[mBEEF] LuGaSe2 (space group No. 6): electron effective mass = 0.15 m_e